We ran r2SCAN+rVV10 on In5P3S3 (Pmm2) (at T = 300 K) and found that its median phonon mean free path for heat conduction is 57 nm, its thermal-conductivity-weighted median phonon group velocity is 1.8 km/s and its median relaxation time τ of the heat carriers is 31 ps.